Computed values

bare ruthenium(0001), tetrakis(dimethylamido)hafnium adsorbed on a full inhibitor layer of butylamine (bound by BuNH2 → C4H10N* + ½ H2; 2.5 per nm²), in-plane cell area 1.57 nm² by transition-state theory on r2SCAN+rVV10 (remark: not checked against measurements; with estimated vibrations) -> activation energy for molecular desorption from the Arrhenius equation at 250 °C 0.89 eV, log10(ν_des / s⁻¹) for desorption of the intact molecule at 250 °C 19.1, log10 of the rate coefficient for molecular desorption in s⁻¹ at 150 °C 8.5, log10 of the rate coefficient for molecular desorption in s⁻¹ at 250 °C 10.5, log10 of the rate coefficient for molecular desorption in s⁻¹ at 350 °C 11.9
bare tungsten(110), HfCl4 adsorbed on a full inhibitor layer of iodoethane (bound by EtI → C2H4* + I* + ½ H2; 2.7 per nm²), less one molecule per cell,, in-plane cell area 1.48 nm² by transition-state theory on rev-vdW-DF2//r2SCAN+rVV10 (remark: not checked against measurements; the inhibitors move aside, over an unknown barrier; the reference layer relaxed to a lower form; with estimated vibrations) -> activation energy for molecular desorption from the Arrhenius equation at 250 °C 1.56 eV, log10 of the rate coefficient for molecular desorption in s⁻¹ at 150 °C -0.9, log10 of the rate coefficient for molecular desorption in s⁻¹ at 250 °C 2.7, log10 of the rate coefficient for molecular desorption in s⁻¹ at 350 °C 5.1
amorphous Si3N4, surface groups: 4.3 NH2/nm² + 4.3 NH/nm², tetrakis(dimethylamido)zirconium adsorbed, in-plane cell area 1.16 nm² by transition-state theory on optB88-vdW//r2SCAN+rVV10 (remark: not checked against measurements; one patch of a glass that a learned potential made; the slab has a lower form) -> activation energy for molecular desorption from the Arrhenius equation at 250 °C 1.23 eV, log10 of the rate coefficient for molecular desorption in s⁻¹ at 150 °C 6.2, log10 of the rate coefficient for molecular desorption in s⁻¹ at 250 °C 9.0, log10 of the rate coefficient for molecular desorption in s⁻¹ at 350 °C 10.9, log10 of the rate coefficient for molecular desorption in s⁻¹ at 450 °C 12.3
methylated amorphous SiO2 (a model of SiOCH), with 2.8 Si-CH3 and 1.4 OH per nm², bis(tert-butylimido)bis(dimethylamido)molybdenum adsorbed, 1.45 nm² cell by transition-state theory on optB88-vdW//r2SCAN+rVV10 (remark: not checked against measurements; one patch of a glass that a learned potential made; the slab may have a lower form) -> activation energy for molecular desorption from the Arrhenius equation at 250 °C 1.23 eV, log10 of the rate coefficient for molecular desorption in s⁻¹ at 150 °C 5.5, log10 of the rate coefficient for molecular desorption in s⁻¹ at 250 °C 8.3, log10 of the rate coefficient for molecular desorption in s⁻¹ at 350 °C 10.2, log10 of the rate coefficient for molecular desorption in s⁻¹ at 450 °C 11.6